Simulation summary

compound & symmetry & system & functional & remark & theoretical bandgap [eV] & measured \\
\hline
CsHSe & No. 11 & (100) facet, 9.5 Å slab & GW (G0W0 from r2SCAN) & doubtful & 5.40 & - \\
SrAgBiSe$_{3}$ & No. 11 & (010) facet, 6.3 Å slab & HLE17 & - & 1.34 & - \\
BaMgAsH & No. 156 & - & PBEsol & - & 1.40 & - \\
KTl$_{2}$Br$_{3}$ & No. 71 & (010) facet, 6.5 Å slab & PBEsol & - & 3.16 & - \\
trinickel silicide & No. 139 & (100) facet, 8.7 Å slab & HSE03 & - & 0.00 & bulk Ni3Si (Pm-3m): band gap 0 eV (metallic, no gap) \\
Z-phase NbCrN & - & (101) facet, 11.1 Å slab & HSE06 & - & 0.00 & - \\
PbCd$_{2}$ZnSe$_{4}$ & No. 8 & (010) facet, 8.5 Å slab & PBEsol & - & 1.41 & - \\
MgRuCoGe & F-43m & (110) surface, 14.6 Å film & HSE06 & - & 0.00 & - \\